First-principles data

r2SCAN+rVV10 predicts that the Tl<sub>2</sub>BeSnTe<sub>4</sub> (110) surface [I-42m] has a surface energy of 0.3 J/m².
DFT (r2SCAN) gives the Li<sub>4</sub>W<sub>2</sub>Mn<sub>3</sub>H<sub>18</sub> (112) surface [Imm2] (no spin) (remark: perhaps lowered by a distortion) a surface energy of 0.7 J/m².
DFT (r2SCAN) gives the V<sub>2</sub>TcCo<sub>3</sub>Si<sub>2</sub> (111) surface [Pn-3m] a surface energy of 2.8 J/m².
r2SCAN+rVV10 gives the BaSr<sub>3</sub>Ag<sub>4</sub>Bi<sub>4</sub> (001) surface [C2/m] a surface energy of 0.7 J/m².